orthorhombic Ag5Zn3 (space group No. 65), at the lattice parameters of Pt5Zn3 / GGA-PBEsol / mean nearest-neighbor separation: 2.655 Å / average of the 12 shortest interatomic distances from the Ag site: 2.732 Å
orthorhombic Ba3Cu (space group No. 65) / HSE / calculated Eg: 0.0 eV